1. MgSi(BO3)2 (space group R-3): r2SCAN r2SCAN-calculated gap in the absence of spin-orbit effects 6.69 eV
2. KAgHfSeS2 (space group P21/m): r2SCAN r2SCAN-calculated gap in the absence of spin-orbit effects 0.72 eV
3. Na2ZnGeSe4 (space group I-4): r2SCAN r2SCAN-calculated gap in the absence of spin-orbit effects 2.19 eV
4. C8H8O2S2 (space group P-1): r2SCAN r2SCAN-calculated gap in the absence of spin-orbit effects 1.27 eV
5. NaGeNbO5 (space group P21/c): r2SCAN r2SCAN-calculated gap in the absence of spin-orbit effects 3.78 eV
6. CuPtSbSe3 (space group P212121): r2SCAN r2SCAN-calculated gap in the absence of spin-orbit effects 0.55 eV
7. CsTlCaBr6 (space group P312): r2SCAN r2SCAN-calculated gap in the absence of spin-orbit effects 2.17 eV
8. La2InGaSe5 (space group Cmc21): r2SCAN r2SCAN-calculated gap in the absence of spin-orbit effects 0.57 eV